Sn2GeTe3 (No. 164) was studied in HSE06, where its calculated band gap equals 0.3 eV.
Within r²SCANh, ordered ZnSiAs0.5P1.5 (No. 7) is found to have a calculated band gap of 2.1 eV.
NbLiO3 (No. 67) was studied in HSE06, where its calculated band gap equals 4.9 eV. When NbLiO3 (R3c) is measured, the band gap is 4.0 eV (approximate).
Within HSE06, YLuO3 (No. 8) is found to have a calculated band gap of 5.6 eV.